Crystal	Symmetry	Case	Functional	Result
LaTa3O9	#12	+1.6% strain along the [001] axis, no transverse cell relaxation	DFT (PBEsol)	E_strained − E_unstrained 3.345 meV atom⁻¹; uniaxial stress σ (positive in tension) 5.105 GPa
Cd2ZnTe3	#44	ε_biax = -3% in the (010) plane	bond-order (force field)	E_strained − E_unstrained 13.67 meV atom⁻¹; avg. in-plane stress (+ = tension) -2.262 GPa
GeSi5N8	#166	ε_biax = -1.5% in the (0001) plane	GFN1-xTB (tight binding)	E_strained − E_unstrained 7.167 meV atom⁻¹; avg. in-plane stress (+ = tension) -8.570 GPa
CuAu-ordered GaAlN2	-	-2% [001] uniaxial strain	revPBE+D3(BJ)	E_strained − E_unstrained 2.177 meV atom⁻¹; uniaxial stress σ (positive in tension) -3.110 GPa
GeSiO4	C2	-3% uniaxial strain along [001]	DFT (PBE)	E_strained − E_unstrained 2.604 meV atom⁻¹; uniaxial stress σ (positive in tension) -1.589 GPa
V2GaO4	#227	ε_biax = +1% in the (110) plane	PET-MAD-S 1.6 (machine-learned potential)	E_strained − E_unstrained 1.691 meV atom⁻¹; avg. in-plane stress (+ = tension) 2.729 GPa
MgZnO2	#115	ε_biax = -1% in the (001) plane	rigid-ion Morse (force field)	E_strained − E_unstrained 0.545 meV atom⁻¹; avg. in-plane stress (+ = tension) -0.754 GPa
Fe2AsSb	#38	(001)-plane biaxial strain: +3%, cell clamped out of plane	PET-OMat-S (machine-learned potential)	E_strained − E_unstrained 19.27 meV atom⁻¹; avg. in-plane stress (+ = tension) 5.928 GPa
Pd3Ni3Mn2N2	P4mm	+1.6% uniaxial strain along [001]	SevenNet-l3i5 (machine-learned potential)	E_strained − E_unstrained 1.147 meV atom⁻¹; uniaxial stress σ (positive in tension) 2.763 GPa
Cd2Sn4S3Se3	#10	ε_biax = +1% in the (100) plane	DFT (PBEsol)	E_strained − E_unstrained 1.200 meV atom⁻¹; avg. in-plane stress (+ = tension) 0.862 GPa
CuPt-ordered GaAlAs2	-	-2.25% [0001] uniaxial strain	DFT-LDA	E_strained − E_unstrained 4.738 meV atom⁻¹; uniaxial stress σ (positive in tension) -2.992 GPa
Sn4S5Se3	#8	+1.6% [100] uniaxial strain	DFT (PBEsol)	E_strained − E_unstrained 1.169 meV atom⁻¹; uniaxial stress σ (positive in tension) 0.993 GPa
SnGeO4	P21/c	+0.8% biaxial strain in the (001) plane	PET-MAD-S 1.6 (machine-learned potential)	E_strained − E_unstrained 1.841 meV atom⁻¹; avg. in-plane stress (+ = tension) 3.682 GPa
zinc germanium dinitride	#156	(10-10)-plane biaxial strain: +2.4%, cell clamped out of plane	DFT (PBE)	E_strained − E_unstrained 13.60 meV atom⁻¹; avg. in-plane stress (+ = tension) 7.234 GPa
Ga4TeSeS2	#156	(0001)-plane biaxial strain: +1.6%, cell clamped out of plane	DFT-LDA	E_strained − E_unstrained 4.497 meV atom⁻¹; avg. in-plane stress (+ = tension) 1.825 GPa
Ga2AlPAs2	#119	ε_biax = +2% in the (001) plane	r2SCAN meta-GGA	E_strained − E_unstrained 6.825 meV atom⁻¹; avg. in-plane stress (+ = tension) 2.441 GPa